Relaxed structures from a DFT study of Be on Sb's site in BiSbTe3 (P2/m)

They can include metastable forms and reference structures, such as a clean host or a free molecule. Learned potentials proposed many of the starting structures, and made any amorphous part.

A periodic cell (BeBi10Sb9Te30, charge -1), relaxed in r2SCAN+rVV10:
50
Lattice="-7.5259 8.6777 0.0044 5.0161 4.3389 10.3884 2.5098 8.6777 -10.3928" pbc="T T T"
Sb 1.245 10.887 -8.368
Bi -2.511 13.047 -8.301
Te 0.109 8.661 -6.697
Te 0.088 12.987 -6.712
Te 3.722 10.861 -6.626
Te -3.751 15.208 -6.579
Te -1.216 6.51 -3.75
Te -1.152 10.845 -3.695
Te -5.079 13.057 -3.673
Te -1.238 15.211 -3.728
Te 2.366 8.793 -3.649
Te 2.342 12.874 -3.581
Be 1.193 10.82 -3.129
Sb 1.232 6.541 -1.999
Bi -2.432 8.664 -1.972
Sb -6.286 10.828 -1.995
Bi -2.484 13.014 -1.994
Bi 4.999 12.96 -1.981
Sb 1.186 15.119 -1.962
Bi -2.523 17.394 -1.991
Te 0.01 4.355 -0.012
Te -3.753 6.505 0.015
Te 3.747 6.514 -0.008
Te 0.015 8.672 0.045
Te -3.753 10.848 0.006
Te 3.751 15.183 0.006
Te 0.017 17.329 -0.018
Te 3.816 10.854 0.09
Te 0.019 13.01 0.058
Sb -1.183 6.585 1.903
Sb -1.203 15.117 1.913
Bi 2.51 4.349 2.034
Sb -1.232 10.829 1.992
Sb 6.229 10.848 1.984
Bi -5.033 8.675 2.07
Bi 2.557 8.696 2.125
Bi 2.497 13.035 2.061
Te -2.386 8.66 3.68
Te 5.129 8.698 3.719
Te -2.405 12.988 3.673
Te 1.161 15.192 3.742
Te 1.236 6.504 3.757
Te 1.213 10.853 3.797
Te 3.776 6.475 6.642
Te -0.094 8.643 6.718
Te -3.718 10.846 6.65
Te -0.058 13.037 6.737
Bi 2.5 8.65 8.359
Sb -1.254 10.835 8.399
Te -2.48 13.008 10.363

A periodic cell (BeBi10Sb9Te30, charge +1), relaxed in r2SCAN+rVV10 with forces of up to 0.10 eV/Å left:
50
Lattice="-7.5259 8.6777 0.0044 5.0161 4.3389 10.3884 2.5098 8.6777 -10.3928" pbc="T T T"
Sb 1.264 10.763 -8.387
Bi -2.543 13.043 -8.33
Te 0.157 8.666 -6.681
Te 3.762 10.786 -6.71
Te 0.108 12.991 -6.694
Te -3.709 15.208 -6.526
Te 2.606 12.931 -3.863
Te -1.195 6.482 -3.803
Te -5.121 12.961 -3.703
Te -1.239 15.2 -3.733
Te -1.23 10.863 -3.571
Te 2.27 10.212 -3.202
Sb -6.254 10.742 -2.063
Sb 1.127 6.317 -1.976
Bi -2.545 8.612 -2.048
Bi -2.569 13.035 -2.002
Bi 5.109 13.018 -2.023
Sb 1.177 15.024 -2.014
Bi -2.522 17.494 -2.004
Be 0.413 10.714 -1.687
Te 0.189 12.74 -0.247
Te 0.064 4.392 -0.15
Te 0.063 8.79 -0.135
Te 0.007 17.26 -0.098
Te -3.743 6.439 -0.01
Te 3.763 6.552 0.034
Te -7.485 8.638 0.012
Te -3.737 10.812 -0.004
Te 3.778 15.18 -0.048
Te 3.944 10.877 0.164
Bi 2.546 4.336 1.993
Sb -1.252 6.475 2.043
Bi -5.018 8.612 2.028
Bi 2.514 8.708 1.998
Sb -1.233 10.783 1.962
Sb 6.294 10.839 1.959
Bi 2.486 13.007 2.036
Sb -1.287 15.182 2.041
Te 1.24 6.488 3.744
Te 5.117 8.616 3.68
Te -2.363 8.652 3.678
Te -2.43 12.963 3.681
Te 1.239 10.865 3.759
Te 1.212 15.186 3.758
Te 3.826 6.465 6.594
Te -0.097 8.66 6.642
Te -3.651 10.845 6.626
Te -0.072 12.973 6.64
Bi 2.437 8.602 8.298
Sb -1.224 10.767 8.355

A periodic cell (BeBi10Sb9Te30, charge +1), relaxed in r2SCAN+rVV10 with forces of up to 0.11 eV/Å left:
50
Lattice="-7.5259 8.6777 0.0044 5.0161 4.3389 10.3884 2.5098 8.6777 -10.3928" pbc="T T T"
Sb 1.244 10.858 -8.418
Bi -2.597 13.019 -8.37
Te 0.015 13.012 -6.703
Te 0.097 8.688 -6.636
Te 3.719 10.781 -6.605
Te -3.774 15.185 -6.565
Te 2.681 13.493 -4.153
Te -1.223 6.485 -3.771
Te -5.021 12.961 -3.669
Te -1.223 15.24 -3.719
Te 2.343 8.686 -3.613
Te -1.05 10.83 -3.633
Be 0.642 9.78 -2.318
Bi 5.094 13.132 -2.185
Sb 1.263 15.35 -2.093
Sb 1.263 6.406 -2.019
Bi -2.507 8.632 -2.037
Sb -6.223 10.855 -1.952
Bi -2.577 17.367 -1.954
Bi -2.401 13.019 -1.938
Te 0.114 8.795 -0.178
Te 0.016 17.322 -0.062
Te 0.006 4.291 0.026
Te -3.744 6.507 0.039
Te -3.752 10.862 0.046
Te 0.08 13.02 0.019
Te 7.461 13.013 0.012
Te -3.774 15.15 -0.008
Te 3.768 15.177 0.007
Te 3.766 10.832 0.124
Sb -1.169 10.866 1.9
Sb -1.185 15.073 1.876
Bi 2.669 8.826 2.037
Bi 2.501 4.256 2.098
Sb -1.361 6.461 2.081
Bi -5.041 8.66 2.062
Sb 6.258 10.907 2.09
Bi 2.524 13.078 2.071
Te -2.368 12.948 3.643
Te -2.421 8.667 3.676
Te 5.124 8.667 3.725
Te 1.241 10.857 3.757
Te 1.173 15.195 3.752
Te 1.119 6.345 4.055
Te 3.924 6.582 6.601
Te -3.728 10.846 6.639
Te -0.087 8.845 6.706
Te -0.099 13.03 6.699
Bi 2.552 8.685 8.394
Sb -1.316 10.894 8.409

A periodic cell (BeBi10Sb9Te30, charge -1), relaxed in r2SCAN+rVV10:
50
Lattice="-7.5259 8.6777 0.0044 5.0161 4.3389 10.3884 2.5098 8.6777 -10.3928" pbc="T T T"
Sb 1.288 10.866 -8.465
Bi -2.563 13.082 -8.344
Te 0.171 13.123 -6.771
Te 0.089 8.735 -6.692
Te 3.699 10.873 -6.627
Te -3.754 15.216 -6.567
Te -1.235 6.532 -3.768
Te 2.336 8.757 -3.656
Te -1.16 10.835 -3.712
Te -5.098 13.043 -3.692
Te -1.229 15.195 -3.727
Te 2.173 12.575 -3.278
Be 0.971 10.45 -2.484
Sb 1.225 6.548 -2.039
Bi -2.484 8.679 -2.029
Sb -6.324 10.807 -2.013
Bi 4.949 12.945 -1.978
Bi -2.512 12.976 -2.013
Bi -2.571 17.359 -2.004
Sb 1.173 15.033 -1.948
Te 0.22 9.113 -0.359
Te -0.005 4.346 -0.027
Te -3.766 6.523 -0.007
Te 3.731 6.522 0.004
Te -7.519 8.683 -0.002
Te -3.787 10.849 -0.007
Te 3.754 15.19 0.004
Te -0.015 17.361 0.02
Te 3.841 10.866 0.119
Te -0.041 13.103 0.1
Sb -1.242 10.854 1.942
Sb -1.232 15.153 1.934
Bi 2.492 4.345 2.022
Sb -1.213 6.531 1.955
Sb 6.203 10.853 1.991
Bi -5.053 8.679 2.067
Bi 2.504 8.701 2.07
Bi 2.497 13.062 2.069
Te -2.394 8.675 3.664
Te 5.044 8.744 3.725
Te -2.429 12.988 3.669
Te 1.197 6.49 3.78
Te 1.169 10.868 3.761
Te 1.186 15.232 3.763
Te 3.749 6.47 6.627
Te -3.751 10.826 6.645
Te -0.111 8.637 6.711
Te -0.108 13.015 6.695
Bi 2.49 8.657 8.354
Sb -1.282 10.79 8.37

A periodic cell (BeBi20Sb19Te60, charge -1), relaxed in r2SCAN+rVV10:
100
Lattice="10.0357 4.3389 -10.3972 -2.5098 13.0166 10.3928 12.5419 4.3389 10.384" pbc="T T T"
Te 7.597 4.349 -6.698
Te 11.219 6.509 -6.639
Te 6.416 6.509 -3.714
Te 13.861 6.501 -3.745
Te 9.912 4.452 -3.604
Te 9.907 8.568 -3.625
Be 8.749 6.51 -3.146
Bi 5.088 4.354 -1.988
Sb 16.299 6.512 -1.992
Bi 12.509 8.626 -1.992
Sb 8.732 10.785 -1.94
Te 3.77 2.18 0.003
Te 3.773 6.515 0.024
Te 7.542 8.642 0.048
Te 15.039 8.677 -0.009
Te 11.276 10.837 0.006
Te 18.807 10.846 -0.012
Te 7.522 13 -0.005
Te 11.287 15.182 -0.003
Te 7.546 4.372 0.055
Te 11.278 6.508 0.068
Sb 13.733 6.514 1.93
Sb 6.317 10.764 1.928
Bi 2.499 4.341 2.044
Sb 6.281 6.508 2.025
Bi 2.493 8.674 2.048
Sb 21.332 10.839 1.968
Sb 13.803 10.854 2
Bi 10.015 13.01 2.04
Bi 17.541 13.016 2.013
Sb 6.268 15.166 2.033
Sb 13.786 15.21 2.018
Bi 10.047 17.348 2.048
Bi 10.029 4.34 2.068
Bi 10.024 8.681 2.061
Bi 17.531 8.653 2.054
Te 5.088 4.344 3.705
Te 5.087 8.682 3.711
Te 12.619 8.686 3.7
Te 16.22 10.859 3.747
Te 5.09 13.035 3.712
Te 12.61 13.024 3.705
Te 20.134 13.016 3.68
Te 12.608 17.344 3.702
Te 1.171 6.509 3.769
Te 8.709 6.521 3.798
Te 16.252 6.522 3.786
Te 8.699 10.852 3.765
Te 8.708 15.183 3.762
Te 16.229 15.19 3.76
Te 11.364 6.511 6.637
Te 3.826 10.838 6.637
Te 11.365 10.858 6.644
Te 18.878 15.171 6.645
Te 7.451 4.333 6.706
Te 3.799 6.472 6.655
Te -0.091 8.633 6.719
Te 7.445 8.678 6.704
Te 15.024 8.688 6.722
Te 15.014 13.016 6.721
Te 7.441 13.054 6.724
Te 3.836 15.199 6.657
Te 11.334 15.209 6.658
Te 14.972 17.351 6.693
Bi 10.051 4.344 8.372
Sb 6.234 6.51 8.41
Sb 13.795 6.51 8.407
Bi 2.498 8.66 8.364
Bi 10.037 8.682 8.369
Sb -1.269 10.823 8.403
Sb 13.803 10.85 8.398
Sb 6.257 10.864 8.4
Bi 2.516 13.017 8.369
Bi 10.032 13.041 8.365
Bi 17.617 13.014 8.402
Sb 6.221 15.248 8.441
Sb 13.773 15.187 8.401
Bi 10.018 17.406 8.413
Bi 17.559 17.358 8.36
Te 5.008 8.68 10.382
Te 12.544 8.682 10.39
Te 8.772 10.854 10.397
Te -2.504 13.017 10.383
Te 5.019 13.031 10.398
Te 12.539 13.025 10.401
Te 8.778 15.199 10.417
Te 16.303 15.182 10.387
Te 12.536 17.355 10.394
Te 16.298 19.523 10.39
Sb 3.818 15.272 12.31
Sb 11.292 10.846 12.386
Bi 7.512 13.024 12.433
Sb 11.297 15.194 12.39
Bi 15.051 17.382 12.479
Te 10.104 13.018 14.093
Te 10.113 17.372 14.099
Te 6.188 15.189 14.161
Te 13.724 15.193 14.169
Te 8.846 15.181 17.023
Te 12.471 17.349 17.091

A periodic cell (BeBi10Sb9Te30, charge -1), relaxed in r2SCAN+rVV10:
50
Lattice="-7.5259 8.6777 0.0044 5.0161 4.3389 10.3884 2.5098 8.6777 -10.3928" pbc="T T T"
Sb 1.228 10.904 -8.369
Bi -2.514 12.999 -8.415
Te 0.05 8.682 -6.708
Te 0.008 12.931 -6.684
Te -3.863 15.179 -6.675
Te 3.697 10.863 -6.638
Te -1.219 6.539 -3.75
Te -1.222 15.166 -3.771
Te 2.394 8.771 -3.692
Te 2.402 12.922 -3.667
Te -5.078 13.042 -3.665
Te -0.769 10.836 -3.362
Be 1.655 10.836 -2.534
Bi 5 12.976 -2.079
Sb 1.256 6.556 -2.004
Bi -2.411 8.696 -1.966
Sb -6.281 10.832 -1.985
Bi -2.427 13 -2.014
Sb 1.226 15.122 -2.004
Bi -2.553 17.372 -2.043
Te 3.249 10.845 -0.394
Te -0.016 4.368 0.003
Te -3.779 6.506 0.009
Te 3.739 6.521 -0.01
Te -3.783 10.859 0.014
Te 3.754 15.176 -0.024
Te -0.025 17.348 -0.047
Te -0.053 8.624 0.105
Te -0.05 13.054 0.094
Sb -1.214 6.577 1.935
Sb -1.213 15.132 1.931
Bi 2.474 4.373 2.024
Bi -5.044 8.716 1.994
Bi 2.545 8.723 2.034
Sb -1.26 10.852 2.005
Bi 2.466 13.008 1.998
Sb 6.272 10.85 2.057
Te 1.215 6.548 3.747
Te -2.454 8.67 3.693
Te 5.089 8.737 3.723
Te -2.439 13.019 3.692
Te 1.199 15.167 3.725
Te 1.183 10.854 3.771
Te 3.8 6.515 6.615
Te -3.716 10.839 6.618
Te -0.103 8.648 6.709
Te -0.055 13.061 6.732
Bi 2.511 8.672 8.335
Sb -1.278 10.855 8.426
Te -2.52 13.005 10.35

A periodic cell (BeBi10Sb9Te30, charge -1), relaxed in r2SCAN+rVV10:
50
Lattice="-7.5259 8.6777 0.0044 5.0161 4.3389 10.3884 2.5098 8.6777 -10.3928" pbc="T T T"
Te -5.002 17.329 -10.347
Sb 1.233 10.871 -8.332
Bi -2.513 13.019 -8.31
Te 0.08 8.61 -6.679
Te 3.691 10.833 -6.587
Te 0.03 12.905 -6.628
Te -3.841 15.222 -6.545
Te -1.322 10.752 -3.867
Te -1.235 15.155 -3.768
Te -1.194 6.485 -3.734
Te -1.247 19.488 -3.723
Te -5.135 13.06 -3.649
Te 2.412 12.886 -3.504
Te 2.116 9.156 -3.205
Bi -2.499 8.695 -2.111
Bi -2.431 12.875 -2.144
Sb -6.263 10.882 -1.999
Bi 5.075 13.029 -2.021
Sb 1.231 15.098 -1.968
Bi -2.579 17.331 -2
Sb 1.244 6.631 -1.855
Be 1.874 11.22 -1.753
Te 0.225 12.543 -0.318
Te -0.028 4.309 0.033
Te -3.775 10.819 0.014
Te 3.737 10.862 -0.015
Te -3.772 15.134 0.024
Te 3.727 15.174 0.037
Te -0.042 17.289 0.034
Te -3.812 6.465 0.051
Te -0.108 8.568 0.111
Bi 2.49 4.317 2.04
Sb -1.233 6.533 1.957
Bi 2.504 8.629 1.996
Sb -1.228 10.83 2.009
Sb 6.361 10.885 1.99
Bi -5.015 8.696 2.06
Bi 2.471 12.998 2.062
Sb -1.223 15.201 2.059
Te 5.116 8.59 3.677
Te -2.411 8.667 3.708
Te -2.443 12.942 3.712
Te 1.197 6.488 3.76
Te 1.207 10.799 3.778
Te 1.145 15.14 3.817
Te 3.797 6.51 6.632
Te -0.122 8.642 6.741
Te -0.165 12.972 6.742
Bi 2.495 8.672 8.38
Sb -1.305 10.807 8.458

A periodic cell (BeBi10Sb9Te30, charge +1), relaxed in HSE06:
50
Lattice="-7.5259 8.6777 0.0044 5.0161 4.3389 10.3884 2.5098 8.6777 -10.3928" pbc="T T T"
Te -4.973 17.318 -10.366
Sb 1.267 10.767 -8.389
Bi -2.525 13.044 -8.337
Te 0.148 8.672 -6.751
Te 3.749 10.807 -6.738
Te 0.128 13.007 -6.73
Te -3.668 15.19 -6.574
Te -1.207 6.472 -3.769
Te 2.625 12.916 -3.848
Te -5.127 12.942 -3.686
Te -1.236 15.196 -3.683
Te -1.24 10.856 -3.529
Te 2.296 10.257 -3.157
Sb -6.257 10.735 -2.063
Sb 1.108 6.282 -1.978
Bi -2.554 8.611 -2.041
Bi -2.578 13.02 -1.993
Bi 5.105 13.029 -2.009
Sb 1.166 15.011 -1.993
Bi -2.485 17.511 -1.972
Be 0.407 10.698 -1.671
Te 0.202 12.73 -0.257
Te 0.069 4.402 -0.155
Te 0.051 8.789 -0.128
Te 3.788 15.183 -0.053
Te 0.016 17.247 -0.109
Te -3.748 6.438 -0.012
Te 3.766 6.555 0.041
Te -3.732 10.815 -0.003
Te 3.943 10.872 0.157
Sb 6.274 10.843 1.94
Bi 2.559 4.349 1.985
Sb -1.25 6.489 2.047
Bi -5.025 8.618 2.027
Bi 2.508 8.696 1.985
Sb -1.238 10.777 1.957
Bi 2.467 13.015 2.018
Sb -1.305 15.183 2.042
Te 1.225 6.486 3.709
Te 5.115 8.608 3.655
Te -2.349 8.66 3.657
Te 1.235 10.876 3.724
Te -2.42 12.968 3.663
Te 1.196 15.185 3.719
Te 3.83 6.464 6.625
Te -0.099 8.67 6.664
Te -3.651 10.856 6.666
Te -0.082 12.973 6.664
Bi 2.42 8.598 8.314
Sb -1.215 10.76 8.356

A periodic cell (BeBi10Sb9Te30, charge -1), relaxed in HSE06:
50
Lattice="-7.5259 8.6777 0.0044 5.0161 4.3389 10.3884 2.5098 8.6777 -10.3928" pbc="T T T"
Sb 1.247 10.895 -8.376
Bi -2.512 13.055 -8.312
Te 0.099 8.67 -6.735
Te 3.714 10.864 -6.666
Te 0.082 12.974 -6.732
Te -3.756 15.21 -6.617
Te -1.208 6.507 -3.71
Te -1.134 10.834 -3.658
Te -1.223 15.206 -3.692
Te 2.375 8.792 -3.611
Te -5.078 13.052 -3.629
Te 2.352 12.869 -3.549
Be 1.197 10.818 -3.12
Sb 1.224 6.539 -1.988
Bi -2.42 8.664 -1.96
Sb -6.287 10.813 -1.985
Bi -2.478 13.008 -1.984
Bi 5.006 12.954 -1.967
Sb 1.181 15.109 -1.954
Bi -2.518 17.393 -1.978
Te 0.009 4.359 -0.011
Te -3.751 6.506 0.013
Te 3.748 6.515 -0.007
Te -3.75 10.848 0.006
Te 3.754 15.176 0.006
Te 0.014 17.328 -0.021
Te 0.003 8.667 0.052
Te 3.812 10.856 0.087
Te 0.012 13.02 0.063
Sb -1.173 6.606 1.887
Sb -1.186 15.112 1.901
Bi 2.503 4.354 2.019
Sb -1.233 10.837 1.989
Sb 6.213 10.857 1.964
Bi 2.492 13.036 2.046
Bi -5.046 8.673 2.056
Bi 2.55 8.702 2.113
Te -2.394 8.675 3.643
Te -2.408 12.992 3.643
Te 1.225 6.51 3.721
Te 5.118 8.713 3.674
Te 1.166 15.188 3.71
Te 1.201 10.859 3.757
Te 3.794 6.475 6.683
Te -3.706 10.839 6.688
Te -0.09 8.642 6.754
Te -0.06 13.027 6.77
Bi 2.502 8.642 8.37
Sb -1.26 10.83 8.41
Te -2.478 13.006 10.357

A periodic cell (BeBi10Sb9Te30, net moment 1 μB), relaxed in HSE06:
50
Lattice="-7.5259 8.6777 0.0044 5.0161 4.3389 10.3884 2.5098 8.6777 -10.3928" pbc="T T T"
Sb 1.24 10.885 -8.363
Bi -2.51 13.053 -8.303
Te 0.103 8.659 -6.711
Te 0.079 12.962 -6.716
Te 3.709 10.859 -6.65
Te -3.756 15.201 -6.595
Te -1.2 6.501 -3.732
Te -1.147 10.839 -3.702
Te -1.222 15.209 -3.719
Te 2.377 8.783 -3.636
Te 2.362 12.895 -3.586
Te -5.08 13.043 -3.648
Be 1.199 10.829 -3.185
Sb 1.224 6.527 -1.994
Bi -2.413 8.666 -1.983
Sb -6.276 10.804 -2.005
Bi -2.469 13.002 -2.012
Bi 5.003 12.956 -1.978
Sb 1.188 15.107 -1.973
Bi -2.519 17.392 -2.005
Te 0.01 4.354 -0.011
Te -3.755 6.505 0.007
Te 3.746 6.512 -0.024
Te -0.002 8.655 0.047
Te -3.739 10.844 0.005
Te 0.02 13.025 0.039
Te 3.752 15.175 0.003
Te 0.015 17.335 -0.026
Te 3.827 10.864 0.09
Sb -1.181 6.608 1.888
Sb -1.189 15.118 1.898
Bi 2.497 4.359 2.019
Sb -1.243 10.848 2.008
Sb 6.219 10.852 1.973
Bi -5.046 8.673 2.066
Bi 2.543 8.697 2.106
Bi 2.495 13.032 2.053
Te 1.224 6.514 3.721
Te -2.389 8.684 3.658
Te 5.122 8.694 3.68
Te -2.406 13.003 3.654
Te 1.143 15.184 3.712
Te 1.203 10.846 3.77
Te 3.809 6.481 6.672
Te -0.087 8.653 6.731
Te -3.704 10.851 6.663
Te -0.056 13.023 6.742
Bi 2.507 8.644 8.36
Sb -1.256 10.825 8.39
Te -2.48 13.008 10.361

A periodic cell (BeBi10Sb9Te30, charge +1), relaxed in DD-RSH-CAM:
50
Lattice="-7.5259 8.6777 0.0044 5.0161 4.3389 10.3884 2.5098 8.6777 -10.3928" pbc="T T T"
Sb 1.265 10.769 -8.384
Bi -2.531 13.039 -8.326
Te 0.151 8.665 -6.722
Te 3.755 10.803 -6.712
Te 0.126 13.002 -6.706
Te -3.684 15.196 -6.544
Te 2.61 12.923 -3.878
Te -1.2 6.48 -3.798
Te -5.125 12.956 -3.711
Te -1.244 15.199 -3.718
Te -1.229 10.857 -3.553
Te 2.289 10.241 -3.172
Bi -2.553 8.609 -2.052
Sb -6.257 10.744 -2.068
Sb 1.118 6.299 -1.979
Bi -2.572 13.026 -2.003
Bi 5.098 13.022 -2.025
Sb 1.173 15.015 -2.008
Bi -2.503 17.5 -1.992
Be 0.411 10.702 -1.675
Te 0.197 12.731 -0.253
Te 0.065 4.393 -0.152
Te 0.052 8.786 -0.131
Te 3.785 15.186 -0.051
Te 0.016 17.25 -0.105
Te -3.746 6.439 -0.011
Te 3.768 6.552 0.039
Te -7.484 8.642 0.019
Te -3.734 10.813 -0.005
Te 3.932 10.874 0.155
Bi 2.556 4.343 1.995
Sb -1.249 6.484 2.048
Bi -5.018 8.619 2.036
Bi 2.514 8.703 2.001
Sb -1.235 10.781 1.962
Sb 6.282 10.838 1.952
Bi 2.481 13.011 2.033
Sb -1.296 15.183 2.047
Te 1.23 6.48 3.741
Te 5.118 8.61 3.68
Te -2.349 8.655 3.677
Te -2.418 12.964 3.683
Te 1.239 10.873 3.755
Te 1.199 15.184 3.751
Te 3.824 6.464 6.596
Te -0.103 8.668 6.643
Te -3.657 10.854 6.637
Te -0.083 12.975 6.642
Bi 2.43 8.601 8.299
Sb -1.223 10.764 8.353

A periodic cell (BeBi10Sb9Te30, charge -1), relaxed in DD-RSH-CAM:
50
Lattice="-7.5259 8.6777 0.0044 5.0161 4.3389 10.3884 2.5098 8.6777 -10.3928" pbc="T T T"
Sb 1.249 10.891 -8.372
Bi -2.513 13.052 -8.302
Te 0.103 8.665 -6.707
Te 0.086 12.981 -6.711
Te 3.719 10.864 -6.633
Te -3.757 15.21 -6.585
Te -1.212 6.509 -3.743
Te -1.14 10.834 -3.691
Te -5.079 13.054 -3.657
Te -1.228 15.208 -3.724
Te 2.369 8.794 -3.635
Te 2.347 12.872 -3.575
Be 1.194 10.821 -3.132
Sb 1.223 6.541 -1.991
Bi -2.424 8.664 -1.968
Sb -6.288 10.818 -1.99
Bi -2.477 13.009 -1.992
Bi 5.005 12.955 -1.978
Sb 1.179 15.111 -1.957
Bi -2.52 17.393 -1.986
Te 0.009 4.357 -0.013
Te -3.752 6.504 0.013
Te 3.748 6.515 -0.006
Te 0.01 8.675 0.049
Te -3.752 10.848 0.007
Te 3.753 15.179 0.007
Te 0.016 17.329 -0.021
Te 3.806 10.854 0.086
Te 0.019 13.01 0.061
Sb -1.173 6.599 1.892
Sb -1.188 15.114 1.905
Bi 2.505 4.354 2.03
Sb -1.23 10.834 1.991
Sb 6.219 10.854 1.968
Bi -5.041 8.674 2.066
Bi 2.55 8.701 2.124
Bi 2.494 13.035 2.057
Te -2.39 8.669 3.67
Te 5.125 8.707 3.704
Te -2.404 12.991 3.669
Te 1.163 15.189 3.741
Te 1.228 6.507 3.755
Te 1.205 10.859 3.793
Te 3.787 6.475 6.649
Te -0.094 8.641 6.727
Te -3.71 10.84 6.655
Te -0.058 13.031 6.745
Bi 2.501 8.644 8.36
Sb -1.261 10.832 8.406
Te -2.479 13.007 10.358

A periodic cell (BeBi10Sb9Te30, net moment 1 μB), relaxed in DD-RSH-CAM:
50
Lattice="-7.5259 8.6777 0.0044 5.0161 4.3389 10.3884 2.5098 8.6777 -10.3928" pbc="T T T"
Sb 1.243 10.881 -8.359
Bi -2.512 13.05 -8.294
Te 0.105 8.656 -6.685
Te 0.084 12.97 -6.696
Te 3.716 10.86 -6.619
Te -3.756 15.202 -6.567
Te -1.204 6.502 -3.762
Te 2.372 8.785 -3.658
Te -1.153 10.84 -3.735
Te -5.08 13.046 -3.674
Te -1.227 15.211 -3.748
Te 2.359 12.898 -3.612
Be 1.195 10.832 -3.201
Sb 1.224 6.529 -1.996
Bi -2.416 8.666 -1.992
Sb -6.278 10.809 -2.01
Bi -2.469 13.004 -2.018
Bi 5.002 12.956 -1.987
Sb 1.186 15.109 -1.976
Bi -2.52 17.393 -2.012
Te 0.009 4.353 -0.012
Te -3.756 6.504 0.006
Te 3.746 6.513 -0.023
Te 0.004 8.661 0.045
Te -3.741 10.844 0.005
Te 0.028 13.015 0.036
Te 3.75 15.178 0.004
Te 0.019 17.336 -0.026
Te 3.823 10.862 0.091
Sb -1.182 6.601 1.895
Sb -1.192 15.118 1.902
Bi 2.5 4.359 2.029
Sb -1.239 10.845 2.011
Sb 6.225 10.849 1.978
Bi -5.042 8.673 2.075
Bi 2.544 8.696 2.115
Bi 2.496 13.031 2.063
Te -2.388 8.677 3.683
Te 5.127 8.687 3.707
Te -2.405 13.001 3.679
Te 1.142 15.184 3.741
Te 1.227 6.511 3.752
Te 1.209 10.845 3.802
Te 3.799 6.48 6.641
Te -3.71 10.852 6.632
Te -0.089 8.652 6.707
Te -0.052 13.027 6.719
Bi 2.506 8.645 8.351
Sb -1.258 10.827 8.385
Te -2.48 13.01 10.362
